r²SCAN predicts that SrPdAuGe$_{2}$ (I-4m2) has a stiffness matrix element C$_{11}$ of 142 GPa, a stiffness matrix element C$_{12}$ of 39.9 GPa, a stiffness matrix element C$_{13}$ of 65.9 GPa, a stiffness matrix element C$_{33}$ of 126 GPa, a stiffness matrix element C$_{44}$ of 33.6 GPa and a stiffness matrix element C$_{66}$ of 18.7 GPa. r²SCAN predicts that SrLa$_{2}$MgRh (P4/mmm) has a stiffness matrix element C$_{11}$ of 87.3 GPa, a stiffness matrix element C$_{12}$ of 28.8 GPa, a stiffness matrix element C$_{13}$ of 19.4 GPa, a stiffness matrix element C$_{33}$ of 60.7 GPa, a stiffness matrix element C$_{44}$ of 16.3 GPa and a stiffness matrix element C$_{66}$ of 14.8 GPa. r²SCAN predicts that Sr$_{2}$CaZn (P4/mmm) has a stiffness matrix element C$_{11}$ of 39.4 GPa, a stiffness matrix element C$_{12}$ of 6.8 GPa, a stiffness matrix element C$_{13}$ of 11.8 GPa, a stiffness matrix element C$_{33}$ of 31.1 GPa, a stiffness matrix element C$_{44}$ of 13.4 GPa and a stiffness matrix element C$_{66}$ of 10.9 GPa. r²SCAN gives Ca$_{2}$Ni$_{6}$As$_{5}$ (I4/mmm) a stiffness matrix element C$_{11}$ of 195 GPa, a stiffness matrix element C$_{12}$ of 56.9 GPa, a stiffness matrix element C$_{13}$ of 73.4 GPa, a stiffness matrix element C$_{33}$ of 148 GPa, a stiffness matrix element C$_{44}$ of 49.9 GPa and a stiffness matrix element C$_{66}$ of 25.5 GPa. r2SCAN+U predicts that Al2VF9 (P-3m1) has a stiffness matrix element C$_{11}$ of 213 GPa, a stiffness matrix element C$_{12}$ of 68.8 GPa, a stiffness matrix element C$_{13}$ of 100 GPa, a stiffness matrix element C$_{33}$ of 188 GPa, a stiffness matrix element C$_{44}$ of 102 GPa and a stiffness matrix element C$_{14}$ of -43.8 GPa. r2SCAN+rVV10 gives LaSbS$_{3}$ (P2$_{1}$/c) a stiffness matrix element C$_{46}$ of -1.4 GPa. r²SCAN gives La$_{3}$Ir$_{2}$CuIn$_{3}$ (P-62m) a stiffness matrix element C$_{11}$ of 126 GPa, a stiffness matrix element C$_{12}$ of 56.5 GPa, a stiffness matrix element C$_{13}$ of 79.8 GPa, a stiffness matrix element C$_{33}$ of 129 GPa and a stiffness matrix element C$_{44}$ of 43.6 GPa. r²SCAN predicts that BaHo$_{4}$Si$_{5}$O$_{17}$ (P2$_{1}$/m) has a stiffness matrix element C$_{46}$ of 18.9 GPa. r²SCAN gives Y4Pt5Zn (C2/m) a stiffness matrix element C$_{46}$ of 0.6 GPa. r²SCAN gives V6RuPd (Pm-3) a stiffness matrix element C$_{11}$ of 420 GPa, a stiffness matrix element C$_{12}$ of 130 GPa and a stiffness matrix element C$_{44}$ of 84.6 GPa. r²SCAN predicts that Ba$_{3}$Ga$_{2}$ (C2/c) has a stiffness matrix element C$_{46}$ of 1.2 GPa. r²SCAN gives ordered CaTiGe$_{0.25}$Si$_{0.75}$O$_{5}$ (P1) a stiffness matrix element C$_{44}$ of 49.9 GPa, a stiffness matrix element C$_{55}$ of 65.6 GPa, a stiffness matrix element C$_{66}$ of 94.9 GPa, a stiffness matrix element C$_{14}$ of -0.4 GPa, a stiffness matrix element C$_{15}$ of 0.4 GPa and a stiffness matrix element C$_{16}$ of 45.4 GPa.